First-principles data

According to HSEsol, B6P5As [Cm, monoclinic] has a calculated E_g^dir of 1.916 eV. According to WC, In2GaAlS6 [P-6m2, hexagonal] (under 1 GPa pressure) has a calculated E_g^dir of 0.200 eV. At the HSE06 level, GaAlAsSb [P3m1, trigonal] (biaxial ε_∥ = -1%, (0001) plane) shows a calculated E_g^dir of 1.200 eV. According to PBE0@PBE, Mg3CTe [Pm-3m, cubic] (biaxial ε_∥ = +1.6%, (001) plane) has a calculated E_g^dir of 1.967 eV. According to HSE06@PBE, In4Ga3AlN8 [Pm] (+2% biaxial strain in the (001) plane) has a calculated E_g^dir of 1.462 eV. At the HSE06@PBE level, SnZnTe2 [R3m] shows a calculated E_g^dir of 0.673 eV. At the PBE level, GeSi6C7 [I-4m2, tetragonal] shows a calculated E_g^dir of 1.420 eV. According to HSE06@PBE, AlBN2 [R3m, rhombohedral] has a calculated E_g^dir of 5.378 eV. At the HSE06@PBE level, LaYO3 [P3m1, trigonal] (under uniaxial strain of -1.2% in the [1-100] direction) shows a calculated E_g^dir of 6.344 eV. At the HSE06@PBE level, Ga2Al2AsN3 [Fmm2] shows a calculated E_g^dir of 1.631 eV. According to PBE0@PBE, ZrGeSi2O8 [P2/m, monoclinic] (biaxial ε_∥ = -2%, (100) plane) has a calculated E_g^dir of 4.107 eV. At the PBE level, Sr2ScTaO6 [C2/m, monoclinic] shows a calculated E_g^dir of 3.443 eV.